Simulation summary

monoclinic HfO2, As_O, charge +2, spin 1/2, on the O site with 3 Hf at a mean 2.08 Å, about C1 symmetry, nucleus: O with 4 Hf at 2.05 to 2.29 Å, 2.54 Å from the atom with the most spin / r2SCAN on HSE06 geometries (remark: this charge is never the stable one) / ¹⁷O quadrupole coupling constant: -1.40 MHz / net unpaired spin inside the atomic Voronoi polyhedron: 0.030 electrons
α-quartz SiO2 (P3221), S on O's site, charge +1, spin 1/2, about C1 symmetry, nucleus: O with 2 Si at 1.62 Å, 2.93 Å from the atom with the most spin / r2SCAN on HSE06 geometries / ¹⁷O quadrupole coupling constant: -4.98 MHz / net unpaired spin inside the atomic Voronoi polyhedron: 0.029 electrons
sapphire (Al2O3), Si_Al–V_O center, charge -2, spin 1/2, about C1 symmetry, nucleus: O with 4 Al at 1.87 to 1.94 Å, 3.36 Å from the atom with the most spin / PBEsol on HSE06 geometries (remark: the sign means little, as η is near 1) / ¹⁷O quadrupole coupling constant: 2.13 MHz